When Li2CoCrO4 (P2/m) is calculated with r2SCAN+U, the Bader partial charge averaged over Li sites is 0.90 e, the Bader partial charge averaged over Co sites is 1.47 e, the Bader partial charge averaged over Cr sites is 1.82 e and the Bader partial charge averaged over O sites is -1.27 e. When BaSr7Cu2Co6O24 (Amm2) is calculated with r2SCAN+U, the Bader partial charge averaged over Ba sites is 1.58 e, the Bader partial charge averaged over Sr sites is 1.64 e, the Bader partial charge averaged over Cu sites is 1.38 e, the Bader partial charge averaged over Co sites is 1.75 e and the Bader partial charge averaged over O sites is -1.10 e. When SrSc5Al3 (P63/mcm) is calculated with r2SCAN meta-GGA, the Bader partial charge averaged over Sr sites is 1.01 e, the Bader partial charge averaged over Sc sites is 1.20 e and the Bader partial charge averaged over Al sites is -2.34 e. We ran r2SCAN meta-GGA on Ca3SnSi2O9 (P21/c) and found that its Bader partial charge averaged over Ca sites is 1.63 e, its Bader partial charge averaged over Sn sites is 2.58 e, its Bader partial charge averaged over Si sites is 3.31 e and its Bader partial charge averaged over O sites is -1.57 e. We ran r2SCAN+rVV10 on CdIn2I2Cl2 (C2/m) and found that its Bader partial charge averaged over Cd sites is 1.01 e, its Bader partial charge averaged over In sites is 0.74 e, its Bader partial charge averaged over I sites is -0.54 e and its Bader partial charge averaged over Cl sites is -0.70 e. When NbRhTe5 (Cmcm) is calculated with r2SCAN+rVV10, the Bader partial charge averaged over Rh sites is -0.23 e, the Bader partial charge averaged over Nb sites is 1.26 e and the Bader partial charge averaged over Te sites is -0.21 e. When Sr2Zn2O2TeS (P3m1) is calculated with r2SCAN meta-GGA, the Bader partial charge averaged over Sr sites is 1.57 e, the Bader partial charge averaged over Zn sites is 0.89 e, the Bader partial charge averaged over O sites is -1.42 e, the Bader partial charge averaged over Te sites is -0.91 e and the Bader partial charge averaged over S sites is -1.18 e. When LaCo4Si4 (I4/m) is calculated with r2SCAN meta-GGA, the Bader partial charge averaged over La sites is 1.48 e, the Bader partial charge averaged over Co sites is -0.57 e and the Bader partial charge averaged over Si sites is 0.20 e. We ran r2SCAN meta-GGA on La2Cu2Si3 (Cmcm) and found that its Bader partial charge averaged over La sites is 1.42 e, its Bader partial charge averaged over Cu sites is -0.22 e and its Bader partial charge averaged over Si sites is -0.80 e. We ran r2SCAN meta-GGA on Ba2Pd6AlGe (C2/m) and found that its Bader partial charge averaged over Ba sites is 1.33 e, its Bader partial charge averaged over Pd sites is -0.74 e, its Bader partial charge averaged over Al sites is 1.66 e and its Bader partial charge averaged over Ge sites is 0.11 e. We ran r2SCAN meta-GGA on PrRhZn (Pnma) and found that its Bader partial charge averaged over Pr sites is 1.40 e, its Bader partial charge averaged over Rh sites is -1.32 e and its Bader partial charge averaged over Zn sites is -0.08 e. We ran r2SCAN+rVV10 on Ba2BiUSe6 (P21/c) and found that its Bader partial charge averaged over Ba sites is 1.49 e, its Bader partial charge averaged over Bi sites is 1.22 e, its Bader partial charge averaged over U sites is 1.97 e and its Bader partial charge averaged over Se sites is -1.03 e. When AgVTeO5 (P21/c) is calculated with r2SCAN meta-GGA, the Bader partial charge averaged over Ag sites is 0.79 e, the Bader partial charge averaged over V sites is 2.23 e, the Bader partial charge averaged over Te sites is 2.46 e and the Bader partial charge averaged over O sites is -1.10 e. We ran r2SCAN+rVV10 on NH4ReCl6 (C2/c) and found that its Bader partial charge averaged over N sites is -1.13 e, its Bader partial charge averaged over H sites is 0.49 e, its Bader partial charge averaged over Re sites is 1.98 e and its Bader partial charge averaged over Cl sites is -0.47 e. We ran r2SCAN meta-GGA on RhPtZnGa (Pmmm) and found that its Bader partial charge averaged over Rh sites is -0.47 e, its Bader partial charge averaged over Pt sites is -0.88 e, its Bader partial charge averaged over Zn sites is 0.61 e and its Bader partial charge averaged over Ga sites is 0.74 e. We ran r2SCAN+rVV10 on K3Br2F (Pnma) and found that its Bader partial charge averaged over K sites is 0.85 e, its Bader partial charge averaged over Br sites is -0.83 e and its Bader partial charge averaged over F sites is -0.88 e. We ran r2SCAN meta-GGA on Ba4Sb2O9 (P63/m) and found that its Bader partial charge averaged over Ba sites is 1.61 e, its Bader partial charge averaged over Sb sites is 2.95 e and its Bader partial charge averaged over O sites is -1.37 e. When ScPdAu6 (C2/m) is calculated with r2SCAN meta-GGA, the Bader partial charge averaged over Sc sites is 1.74 e, the Bader partial charge averaged over Pd sites is 0.05 e and the Bader partial charge averaged over Au sites is -0.30 e. When C7H9CuMo3N5O10 (P21/m) is calculated with r2SCAN+rVV10, the Bader partial charge averaged over Cu sites is 1.29 e, the Bader partial charge averaged over Mo sites is 2.78 e, the Bader partial charge averaged over C sites is 0.50 e, the Bader partial charge averaged over O sites is -1.00 e, the Bader partial charge averaged over N sites is -0.91 e and the Bader partial charge averaged over H sites is 0.15 e. When LiAgRhCl6 (P-31c) is calculated with r2SCAN meta-GGA, the Bader partial charge averaged over Li sites is 0.91 e, the Bader partial charge averaged over Ag sites is 0.78 e, the Bader partial charge averaged over Rh sites is 1.11 e and the Bader partial charge averaged over Cl sites is -0.47 e. We ran r2SCAN meta-GGA on Bi3MgZn2O8 (P-1) and found that its Bader partial charge averaged over Bi sites is 1.98 e, its Bader partial charge averaged over Mg sites is 1.76 e, its Bader partial charge averaged over Zn sites is 1.28 e and its Bader partial charge averaged over O sites is -1.28 e. We ran r2SCAN+rVV10 on Sr2Ca2Bi2O (I4/mmm) and found that its Bader partial charge averaged over Sr sites is 1.41 e, its Bader partial charge averaged over Ca sites is 1.40 e, its Bader partial charge averaged over Bi sites is -2.03 e and its Bader partial charge averaged over O sites is -1.56 e. We ran r2SCAN+rVV10 on CrTeSe4 (C2/m) and found that its Bader partial charge averaged over Cr sites is 1.25 e, its Bader partial charge averaged over Te sites is 0.92 e and its Bader partial charge averaged over Se sites is -0.54 e. We ran r2SCAN meta-GGA on strontium feldspar (SrAl2Si2O8) and found that its Bader partial charge averaged over Sr sites is 1.71 e, its Bader partial charge averaged over Al sites is 2.58 e, its Bader partial charge averaged over Si sites is 3.33 e and its Bader partial charge averaged over O sites is -1.69 e. When Zr2GaSn (P21/m) is calculated with r2SCAN meta-GGA, the Bader partial charge averaged over Zr sites is 1.29 e, the Bader partial charge averaged over Ga sites is -1.26 e and the Bader partial charge averaged over Sn sites is -1.33 e. When Pd8Zn (I4/mmm) is calculated with r2SCAN meta-GGA, the Bader partial charge averaged over Pd sites is -0.08 e and the Bader partial charge averaged over Zn sites is 0.61 e. When Pd12SiBi3 (P4/mmm) is calculated with r2SCAN meta-GGA, the Bader partial charge averaged over Pd sites is -0.21 e, the Bader partial charge averaged over Si sites is 0.62 e and the Bader partial charge averaged over Bi sites is 0.64 e. We ran r2SCAN+rVV10 on Sr2Ag3InSb4 (P-4m2) and found that its Bader partial charge averaged over Sr sites is 1.47 e, its Bader partial charge averaged over Ag sites is -0.27 e, its Bader partial charge averaged over In sites is 0.26 e and its Bader partial charge averaged over Sb sites is -0.59 e. When PbMn(SeO4)2 (R32) is calculated with r2SCAN+U, the Bader partial charge averaged over Pb sites is 1.54 e, the Bader partial charge averaged over Mn sites is 1.64 e, the Bader partial charge averaged over Se sites is 2.94 e and the Bader partial charge averaged over O sites is -1.13 e. We ran r2SCAN+U+rVV10 on Cu2NpI6 (C2/m) and found that its Bader partial charge averaged over Cu sites is 0.39 e, its Bader partial charge averaged over Np sites is 1.83 e and its Bader partial charge averaged over I sites is -0.44 e. We ran r2SCAN+rVV10 on CsCdCmTe3 (Cmcm) and found that its Bader partial charge averaged over Cs sites is 0.79 e, its Bader partial charge averaged over Cd sites is 0.48 e, its mean net atomic charge of curium from Bader analysis is 1.66 e and its Bader partial charge averaged over Te sites is -0.97 e. We ran r2SCAN+U+rVV10 on Ag6NiCl12 (R-3) and found that its Bader partial charge averaged over Ag sites is 0.78 e, its Bader partial charge averaged over Ni sites is 1.18 e and its Bader partial charge averaged over Cl sites is -0.49 e.